{"compound": "LiSrP", "space_group": "P6̄2m", "method": "PBEsol", "remark": "without LO-TO splitting", "highest Γ-point phonon frequency [1/cm]": 341}